Within DFT (PBEsol), ZrCuSn [P-6m2] is found to have a resistivity times mean free path, ρλ (mean over directions) of 39.77 10⁻¹⁶ Ω m², a resistivity times mean free path, ρλ (in the basal plane) of 44.56 10⁻¹⁶ Ω m², a resistivity times mean free path, ρλ (along c) of 32.74 10⁻¹⁶ Ω m², an energy relative to the P63mc structure of 38.22 meV/atom, a Poisson's ratio (Hill average) of 0.266 and a longitudinal speed of sound in a polycrystal of 5.049 km/s.
γ-TiCu was studied in r2SCAN-L, where its calculated band gap equals 0.00 eV.
Within HSE06 hybrid DFT, Mo4 Ta1 Ti1 W2 [No. 166] is found to have a calculated band gap of 0.00 eV.
Co3 Fe2 Ni1 [No. 99] was studied in EAM (force field), where its bulk modulus equals 151 GPa.